Compound, Space group, System, Method, Remark, Result
"slab model of the orthorhombic Pca21 Hf0.5Zr0.5O2 (110) surface (free-standing, 8 cation layers)", -, "polar axis c, Hf and Zr in alternate planes, at -3% biaxial strain, bare", r2SCAN on r2SCAN+rVV10 geometries, not checked against measurements; it may have no barrier to the lower form; only metastable, "surface energy σ (mean of both faces, relative to the equally strained crystal) 1.9 J m⁻²; relative energy (unstrained monoclinic P21/c bulk taken as zero) 669.0 meV per cation; magnitude of the vacuum-level step across the film 0.01 eV"
T-phase (P42/nmc) ZrO2 (100) film with 7 layers of metal ions and vacuum on both sides, -, "indexed on a 3.6 × 3.6 × 5.2 Å cell, bare", one-shot HSE06 on r2SCAN+rVV10 orbitals and geometries, not checked against measurements, surface energy σ (mean of both faces) 1.4 J m⁻²; relative energy ΔE referenced to monoclinic P21/c bulk 559.5 meV per cation; E_rel of the parent crystal (reference: bulk monoclinic P21/c) 96.6 meV per cation
T-phase (P42/nmc) HfO2 (110) film with 4 layers of metal ions and vacuum on both sides, -, "indexed on a 3.6 × 3.6 × 5.2 Å cell, bare, held to its symmetry", LDA on r2SCAN+rVV10 geometries, not checked against measurements; keeps its phase only while its symmetry is held, surface energy σ (mean of both faces) 2.5 J m⁻²; relative energy ΔE referenced to monoclinic P21/c bulk 1116.3 meV per cation; magnitude of the vacuum-level step across the film 0.00 eV
free-standing wurtzite (P6_3mc) AlN(0001) slab with 6 cation layers, -, "2×2 cell, with 3 × (OH⁻ added on the positive face and H⁺ added on the negative face) per 33 Å² cell", r2SCAN on r2SCAN+rVV10 geometries, not checked against measurements, "surface energy σ (mean of both faces, relative to the crystal and free H2O at 0 K) -0.2 J m⁻²; E − E(bulk P63mc wurtzite + free H2O) at 0 K -26.1 meV per cation; H2O adsorption energy per pair of charges placed on the faces, relative to the clean slab (negative if exothermic) -5.521 eV"
"a free-standing (01-12) film of 8 cation layers cut from α (corundum, R-3c) Ga2O3", -, "indexed on a 5.0 × 5.0 × 13.4 Å cell, with 1 HF taken up on each face per 27 Å² cell", one-shot HSE06 on r2SCAN+rVV10 orbitals and geometries, not checked against measurements, "surface energy σ (mean of both faces, relative to the crystal and free HF at 0 K) 0.4 J m⁻²; energy relative to the bulk β (C2/m) phase and free HF at 0 K 155.6 meV per cation; energy of the crystal that it was cut from relative to the bulk β (C2/m) phase 72.4 meV per cation; ΔE per adsorbed HF with respect to the clean film (negative when adsorption is favored) -1.646 eV"
a free-standing (110) film of 6 cation layers cut from α-PbO2-type (Pbcn) TiO2, -, "indexed on a 4.5 × 5.5 × 4.9 Å cell, bare", r2SCAN+rVV10, not checked against measurements, surface energy σ (mean of both faces) 1.4 J m⁻²; magnitude of the vacuum-level step across the film 0.01 eV
IrSi (iridium monosilicide), #62, "(111) face, outer planes as cut: Si/Ir/Ir/Si at depths of 0.0/0.8/1.1/1.9 Å, axes: 5.6 × 3.3 × 6.3 Å", rev-vdW-DF2, not checked against measurements; the surface reconstructs far from this termination, surface energy σ 2.4 J m⁻²
Rh2Si, Pnma, "(001) surface, outer planes as cut: Rh/Rh/Si/Rh at depths of 0.0/1.0/1.3/2.0 Å, axes: 5.5 × 3.9 × 7.4 Å", optB88-vdW//rev-vdW-DF2, not checked against measurements, surface energy σ (at mid-range chemical potentials) 2.7 J m⁻²